With r2SCAN + harmonic transition-state theory, we obtain for an O vacancy near the interface of amorphous HfO2 on amorphous SiO2 (2.9 Å into the amorphous HfO2 from interface 2, total charge +1, reaction: H in the O vacancy → the vacancy + H on a nearby anion) (remark: one path at one site in one model; only H's modes are counted, with one too many at the saddle; no tunnelling; not checked against measurements) a forward kinetic isotope effect, kH/kD, at 125 °C of 0.8 and a forward kinetic isotope effect, kH/kD, at 400 °C of 0.9.